Simulation summary

Y₅SnSi₂ in I4/mcm, neutral Si vacancy, cell size N_atoms = 32 by r2SCAN => DOS near EF (about ±0.4 eV) 0.954 states/eV per atom
vanadium sesquioxide in R3̄ by r2SCAN (remark: doubtful: it relaxed to a cell whose proportions differ from the given one's by over 8%) => DOS near EF (about ±0.4 eV) 0.446 states/eV per atom, spin polarisation of the electronic states near the Fermi level 99.57 %, maximum site-projected spin moment 1.811 Bohr magnetons; vs measured: V2O3 (monoclinic, C2/c): ordered moment 1.2 μB (for V, low-temperature insulating phase)
Ca₂PtNiN in P4/mmm, Pt-site Pd, 1 of 6 replaced by r2SCAN+SOC => DOS near EF (about ±0.4 eV) 0.379 states/eV per atom
MoCu₃Te₄ in P4̄3m, Te-site I, 1 of 16 replaced by HSE06 => DOS near EF (about ±0.4 eV) 0.524 states/eV per atom
CaLaPd₅As₂ in P4/mmm, neutral Ca vacancy, cell size N_atoms = 36 by r2SCAN+SOC => DOS near EF (about ±0.4 eV) 0.414 states/eV per atom
SrCuGa6 in P4/mmm, neutral O interstitial, 32-atom cell by r2SCAN => DOS near EF (about ±0.4 eV) 0.214 states/eV per atom
Mg₂AuGa₂ in C2/m by TM => DOS near EF (about ±0.4 eV) 0.311 states/eV per atom
Rh₆In₃B₂Sn₂ in P6̄2m by r2SCAN+SOC => DOS near EF (about ±0.4 eV) 0.334 states/eV per atom
In₄HgSeTe₂ in P2/m by optB86b-vdW => DOS near EF (about ±0.4 eV) 0.389 states/eV per atom
Fe₅Co₃B₈ in Pm, neutral Fe vacancy (site 3 of 5), cell size N_atoms = 32 by r2SCAN+rVV10 => DOS near EF (about ±0.4 eV) 0.480 states/eV per atom, spin polarisation of the electronic states near the Fermi level -25.50 %, net spin magnetic moment per cell 13.57 Bohr magnetons, maximum site-projected spin moment 1.967 Bohr magnetons
Ca₂AgTeO₆ in P1, neutral Ag interstitial, cell size N_atoms = 30 by r2SCAN => DOS near EF (about ±0.4 eV) 0.217 states/eV per atom
Sc4AsPSe2 in P2/m by r2SCAN => DOS near EF (about ±0.4 eV) 0.400 states/eV per atom, energy relative to the composition-weighted average of Sc₂AsSe and Sc₂PSe in their R3̄m forms 2.062 meV/atom